DFT results

orthorhombic BeMn2O3 (space group Imm2)
functional: DFT (r2SCAN)
remark: not the ground state
density: 4.245 g/cm³
mean distance to the nearest neighbour: 1.794 Å
lattice constant a: 3.053 Å
lattice constant b: 9.480 Å
lattice constant c: 4.511 Å
mean distance from the Mn site to its 4 nearest neighbours: 2.048 Å

orthorhombic Ba2Al3NiGe4 (space group C222)
functional: DFT-PBEsol
density: 5.518 g/cm³
mean distance to the nearest neighbour: 2.662 Å
lattice constant a: 5.937 Å
lattice constant b: 12.03 Å
lattice constant c: 5.939 Å
mean distance from Al to its 4 nearest neighbours: 2.580 Å

rhombohedral Ti2Mn3Fe (space group R-3m)
functional: DFT-PBEsol
density: 7.176 g/cm³
mean distance to the nearest neighbour: 2.468 Å
lattice constant a: 4.648 Å
lattice constant c: 11.74 Å
mean distance from the Ti site to its 16 nearest neighbours: 2.784 Å

monoclinic ordered VSe1.25S0.75 (space group Cm)
functional: r2SCAN+D3(BJ)
density: 4.890 g/cm³
mean distance to the nearest neighbour: 2.380 Å
lattice constant a: 11.54 Å
lattice constant b: 6.680 Å
lattice constant c: 7.288 Å
β of the conventional cell: 122.9 °

Hf3V3C2N4 (space group P3m1)
functional: DFT (r2SCAN)
density: 10.26 g/cm³
mean distance to the nearest neighbour: 2.149 Å
lattice constant a: 3.108 Å
lattice constant c: 14.87 Å
mean distance from the Hf site to its 6 nearest neighbours: 2.229 Å

tetragonal AuZn4 (space group I4/mmm)
functional: DFT (r2SCAN)
density: 10.12 g/cm³
mean distance to the nearest neighbour: 2.627 Å
lattice constant a: 3.355 Å
lattice constant c: 13.36 Å
mean distance from the Zn site to its 12 nearest neighbours: 2.816 Å

rhombohedral Li5Cl4F (space group R-3m)
functional: hybrid DFT (HSE06)
density: 2.170 g/cm³
mean distance to the nearest neighbour: 2.446 Å
lattice constant a: 3.496 Å
lattice constant c: 42.39 Å
mean distance from the Cl site to its 6 nearest neighbours: 2.510 Å

cubic CdSn3Se4 (space group Pm-3m)
functional: DFT (r2SCAN)
density: 6.225 g/cm³
mean distance to the nearest neighbour: 2.968 Å
lattice constant a: 5.937 Å
mean distance from Cd to its 6 nearest neighbours: 2.968 Å
mean distance from Sn to its 6 nearest neighbours: 2.968 Å

monoclinic K2Cd2SnTe4 (space group C2/m)
functional: DFT (r2SCAN)
density: 4.869 g/cm³
mean distance to the nearest neighbour: 3.036 Å
lattice constant a: 17.09 Å
lattice constant b: 4.611 Å
lattice constant c: 8.584 Å
β of the conventional cell: 110.0 °

trigonal Y2ZrCu3 (space group P-3m1)
functional: DFT (r2SCAN)
density: 6.521 g/cm³
mean distance to the nearest neighbour: 2.837 Å
lattice constant a: 4.780 Å
lattice constant c: 5.915 Å
mean distance from the Cu site to its first shell of neighbours: 3.077 Å

Sn2Zn2S3Se (space group P3m1)
functional: hybrid DFT (HSE06)
density: 4.071 g/cm³
mean distance to the nearest neighbour: 2.488 Å
lattice constant a: 3.903 Å
lattice constant c: 16.80 Å
mean distance from the Sn site to its 4 nearest neighbours: 2.929 Å

monoclinic Cu10AgAu (space group C2/m)
functional: DFT (r2SCAN)
density: 10.43 g/cm³
mean distance to the nearest neighbour: 2.541 Å
lattice constant a: 7.399 Å
lattice constant b: 7.408 Å
lattice constant c: 5.762 Å
β of the conventional cell: 108.5 °